| Crystal | Symmetry | System | Functional | Band gap of the bands used, in HSE06 with spin-orbit coupling, negative for an overlap [eV] |
|---|---|---|---|---|
| GaLaSe2 | Pm | temperature: 600, bands: hse06, doping: 19 | r2SCAN's bands fitted to HSE06's (with spin-orbit coupling) | 0.96 |
| SnPbTe2 | R-3m | temperature: 600, bands: hse06, doping: 19 | r2SCAN's bands fitted to HSE06's (with spin-orbit coupling) | 0.06 |
| AlCuTe2 | I-42d | temperature: 900, bands: hse06, doping: 19 | r2SCAN's bands fitted to HSE06's (with spin-orbit coupling) | 2.02 |
| ScBi3Se6 | P2_1/m | temperature: 300, bands: hse06, doping: 19 | r2SCAN's bands fitted to HSE06's (with spin-orbit coupling) | 0.56 |
| AuK5I4 | I4/mmm | temperature: 300, bands: hse06, doping: 19 | r2SCAN's bands fitted to HSE06's (with spin-orbit coupling) | 3.47 |
| CdS | P6_222 | - | r2SCAN's bands fitted to HSE06's (with spin-orbit coupling) | 1.62 |
| FeSi2 | Cmce | temperature: 600, bands: hse06, doping: 19 | r2SCAN's bands fitted to HSE06's (with spin-orbit coupling) | 1.60 |
| Zn4Se3S | P-43m | temperature: 600, bands: hse06, doping: 19 | r2SCAN's bands fitted to HSE06's (with spin-orbit coupling) | 2.53 |